First-principles data

Within OFR2, Sn_In in cubic MgAuIn [F-43m] (1 of 16 replaced) (remark: doubtful) is found to have a near-Fermi-level density of states (DOS, window half-width ≈ 0.4 eV) of 0.434 states/eV per atom.

A (10-10) film of CoPt2O6 (about 13 Å thick (on the ordered crystal's own axes), with Se for the outermost O) was studied in DFT-PBEsol, where its mean NN distance equals 2.003 Å, its thickness between the outermost atoms equals 15.24 Å and its distance from a substituent to the closest unsubstituted atom of the slab equals 2.373 Å.

the (100) orthorhombic CuBiS2 surface [Fdd2] (d_slab = 7.6 Å) was studied in DFT-HSE06, where its EA equals 3.03 eV.

tetragonal ordered AgGa0.5Al0.5O2 [I-4] was studied in DFT-PBEsol (remark: doubtful: the cell is unstable against strain in DFT), where its C11 equals 138.3 GPa, its C12 equals 139.2 GPa, its C13 equals 108.5 GPa, its C33 equals 128.5 GPa and its C44 equals -8.39 GPa.

Within WC, neutral V_Cl (site 2 of 2) in tetragonal Cs2NiCl5 [I4mm] (32-atom supercell, elemental reference states) (remark: doubtful: it includes the strain energy of another functional's geometry) is found to have a defect formation enthalpy ΔH_f of 1.19 eV.

the (110) monoclinic Fe2Pd8Au surface [C2/m] (d_slab = 11.2 Å) was studied in DFT-r2SCAN, where its mean NN distance equals 2.584 Å, its extent of the slab's atomic coordinates along the surface normal equals 10.81 Å and its minimum interatomic distance equals 2.485 Å.

A (110) film of MgPd2Cu (about 11 Å thick, with Mn for the outermost Cu) was studied in DFT-PBEsol (remark: doubtful), where its degree of spin polarisation around E_F equals -15.64 %.

Within r2SCAN+rVV10, niobium-site vanadium (next to 2 Mo, 4 Nb and 8 Ti) in monoclinic Ti5Nb5Mo2 [C2/m] (doped with 20% vanadium) is found to have a near-Fermi-level density of states (DOS, window half-width ≈ 0.4 eV) of 1.335 states/eV per atom.

Cd5HgTe6 [P31m] was studied in DFT-PBEsol, where its volume equals 34.3 Å^3/atom.

Within SevenNet-0 (machine-learned potential), Pb substituting for Ga (site 4 of 4) in Ga6AsSb5 [R3] (1 in 12) is found to have a ΔE_sub of 0.72 eV.

Within optB88-vdW, neutral N_C in trigonal Hf2TiCN2 [P-3m1] (calculated in a cell of 24 atoms) is found to have a near-Fermi-level density of states (DOS, window half-width ≈ 0.4 eV) of 0.337 states/eV per atom.

Within rev-vdW-DF2, HfZrS6 [Pm] is found to have a volume of 20.5 Å^3/atom.

Sb_Ge in tetragonal Pt7AlGe2 [I4/mmm] (1 of 6 replaced) was studied in optB88-vdW (remark: doubtful: it includes the strain energy of another functional's geometry), where its ΔE_sub equals 0.64 eV.

Within DFT-HSE06, Al_Zn (site 2 of 2) in rhombohedral MgBe2Zn2S5 [R3m] (1 of 6 replaced) (remark: doubtful) is found to have a net spin magnetic moment per cell of 0.000 Bohr magnetons and a highest spin moment of any atom of 0.000 Bohr magnetons.

Within DFT-HSE06, Bi_Pb (site 1 of 3) in trigonal Pb6Se5Te [P-3m1] (1 of 18 replaced) is found to have a calculated max. energy gap near E_F of 0.693 eV and a calculated occupied-unoccupied gap of 0.000 eV.

Within DFT-r2SCAN, B_Si (site 2 of 2) in tetragonal ordered Sn0.25Si0.25Ge0.5 [P-4m2] (1 of 6 replaced) is found to have an a of 4.053 Å, a c of 17.55 Å, an average distance from the dopant site to its 4 nearest neighbors of 2.181 Å and a relative change in mean atomic volume of -3.245 %.